First-principles data

crystal	symmetry	case	method	result
Si	-	C_Si-V_Si complex, charge -1, spin 1/2, about Cs symmetry, nucleus: C with 3 Si at 1.86 Å, part of the defect, 4.35 Å from the atom with the most spin	r2SCAN on HSE06 geometries	∫(ρ↑ − ρ↓) dV over the atom's Voronoi cell 0.026 electrons
4H-SiC	-	V_Si center, 4H polytype, charge -3, spin 1/2, on the quasi-cubic site of Si, about Cs symmetry, nucleus: C with 3 Si at 1.78 to 1.79 Å, 3.39 Å from the atom with the most spin	DD-PBE0 on HSE06 geometries	∫(ρ↑ − ρ↓) dV over the atom's Voronoi cell 0.014 electrons
alpha-quartz SiO2	P3221, #154	B_Si-Ga_Si complex, charge -1, spin 1/2, about C1 symmetry, nucleus: Si with 4 O at 1.59 to 1.63 Å, 3.77 Å from the atom with the most spin	PBEsol on HSE06 geometries	∫(ρ↑ − ρ↓) dV over the atom's Voronoi cell 0.000 electrons
beta-Si3N4	P63/m	C on N's site, charge 0, spin 1/2, on the N site with 3 Si at a mean 1.73 Å, about C3h symmetry, nucleus: Si with 3 N at 1.73 to 1.74 Å and 1 C at 1.81 Å, 1.81 Å from the atom with the most spin, mean of 3 alike	HSE06	∫(ρ↑ − ρ↓) dV over the atom's Voronoi cell 0.018 electrons; integrated s spin density inside the atomic PAW sphere -0.004 electrons; site-projected net spin of p character (PAW sphere) -0.004 electrons; d-projected spin magnetization within the atom's PAW sphere 0.010 electrons